First-principles data

1. AgGeO5Sb [C2/c, monoclinic]: r2SCAN meta-GGA average volume per atom 13 Å³/atom
2. Cs2F12In3Tl [R-3m, rhombohedral]: r2SCAN meta-GGA zz component of the In electric-field-gradient tensor in its principal axis system -12.9 ×10²¹ V/m², In-site field-gradient asymmetry parameter 0.20, In NQCC (absolute value) 240 MHz, highest nuclear quadrupole resonance frequency of indium 39.8 MHz